r²SCAN+U predicts that Cs2CoTeO6 [P-3m1] has a bulk modulus B0 of 37 GPa.